First-principles data

[DFT-r2SCAN] GaN, Li–Ca complex (Li_i–Ca_Ga), in its lowest form at each charge (remark: not checked against measurements): lowest diagonal component of the elastic dipole tensor in its principal axes, for charge state +1 and a Fermi level at the valence band edge (positive if it swells the crystal) = 12.5 eV, middle of the three eigenvalues of the elastic dipole P, charge state q = +1, Fermi level pinned at the VBM, P > 0 for expansion = 19.6 eV, maximum principal elastic dipole, charge +1, E_F − E_VBM = 0 (positive for expansion) = 22.1 eV